- Pt3In2 (P63/mmc), (10-12) surface: r2SCAN meta-GGA vacuum work function 4.85 eV
- HfZrN2 (R-3m), (10-14) surface: r2SCAN meta-GGA vacuum work function 2.10 eV
- Ti5Al2Sn (Fmmm), (111) surface: r2SCAN meta-GGA vacuum work function 4.02 eV
- CrIrO4 (Cmmm), (010) surface: r2SCAN meta-GGA vacuum work function 6.21 eV
- (023) Ti4Ta2Nb5 surface (P-1): r2SCAN meta-GGA vacuum work function 4.44 eV
- (110) Ni2CuIn surface (I4/mmm), no spin: r2SCAN meta-GGA vacuum work function 4.03 eV
- Eu3H (P63/mcm), (10-11) surface: r2SCAN meta-GGA vacuum work function 2.66 eV
- PtCu6 (R-3m), (10-10) surface: r2SCAN meta-GGA vacuum work function 4.80 eV
- (112) HfPtSi surface (Pnma): DFT (PBEsol) vacuum work function 4.47 eV
- (110) NiPt8 surface (I4/mmm): r2SCAN meta-GGA vacuum work function 5.62 eV
- (11-22) Pd5AuIn3 surface (P63/mcm): r2SCAN meta-GGA vacuum work function 4.51 eV
- (100) Zr2Al3 surface (Fdd2): r²SCAN+rVV10 vacuum work function 3.91 eV
- (01-12) Pd2Pt surface (P-3m1): r2SCAN meta-GGA vacuum work function 5.09 eV
- (100) CaBe2Ge2-type SrPd2Sb2 surface: r²SCAN+rVV10 vacuum work function 4.12 eV
- (101) SrPd2Zn2 surface (I4/mmm): r2SCAN meta-GGA vacuum work function 2.92 eV
- Ta3Te2 (I4/mmm), (001) surface: vdW-DF-cx vacuum work function 3.86 eV
- (012) BaPd2SnSb surface (P21/m): r2SCAN meta-GGA vacuum work function 3.96 eV
- NiAs-type NbS (P63/mmc), (10-10) surface: r²SCAN+rVV10 vacuum work function 4.16 eV
- (111) LiZrGe surface (P4/nmm): r2SCAN meta-GGA vacuum work function 4.16 eV
- CuAu4 (R-3m), (01-15) surface: r2SCAN meta-GGA vacuum work function 5.12 eV
- (112) DyTaN2 surface (Pnma): r2SCAN meta-GGA vacuum work function 3.62 eV
- (310) BiSc3Te2 surface (Cmcm): r²SCAN+rVV10 vacuum work function 4.06 eV
- (0001) Zr3O2 surface (R-3c): DFT (PBEsol) vacuum work function 4.11 eV
- (010) Ni3RuGe2 surface (Pmc21), no spin: r2SCAN meta-GGA vacuum work function 4.86 eV
- Fe5Co6Ge (Immm), (100) surface: r2SCAN meta-GGA vacuum work function 4.86 eV
- (111) GdCd2Sn surface (P4/mmm): r2SCAN meta-GGA vacuum work function 3.76 eV
- Ta4Ir (I4/m), (231) surface: r2SCAN meta-GGA vacuum work function 4.27 eV
- Sc2MnNi3 (P63/mmc), (10-12) surface: r2SCAN meta-GGA vacuum work function 3.44 eV
- (0001) Ti3SnN2 surface (P63/mmc): r2SCAN meta-GGA vacuum work function 4.90 eV
- Nb4CuSi (P4/mcc), (211) surface: r2SCAN meta-GGA vacuum work function 4.23 eV
- Zr4Cu3 (I4/mmm), (110) surface: r2SCAN meta-GGA vacuum work function 3.72 eV
- (311) L12 NbZn3 surface: r²SCAN+rVV10 vacuum work function 4.09 eV